| crystal | system | theory | remark | average chain tilt angle with respect to the surface normal [deg] |
|---|---|---|---|---|
| bare WC(0001), ending in W | ordered monolayer of the thiol C12H26S (R-SH → RS* + ½ H2, R = dodecyl), 5.47 molecules per nm², 2 per cell | rev-vdW-DF2 | this kind of calculation missed its lab check; such tilts were far too large | 28.5 |
| hydroxylated rutile SnO2(110), with 4.7 terminal OH and 4.7 bridging OH per nm² | ordered monolayer of the silanetriol C6H8O3Si (O-H* + R-Si(OH)3 → O-Si(OH)2R* + H2O, R = phenyl), 4.66 molecules per nm², 2 per cell | rev-vdW-DF2 | this kind of calculation missed its lab check; sensitive to the slab's thickness; such tilts were far too large; the silanes aren't cross-linked; includes a rearrangement of the surface | 14 |